* bare Cu(111), reaction [C2H3O2]* + HfCp2Me2 → Me* + [C2H3O2]Hf(C5H5)2Me* (HfCp2Me2 = bis(cyclopentadienyl)dimethylhafnium) at a full inhibitor layer of acetic acid (bound by AcOH → C2H3O2* + ½ H2; 6.7 per nm²), 1.48 nm² cell, gas at 10 Pa: transition-state theory on optB88-vdW//r²SCAN+rVV10 (remark: not checked against measurements; a product has no bond to the surface, and might desorb; with estimated vibrations) common logarithm of the rate coefficient for the reverse process (per second) at 250 °C -7.4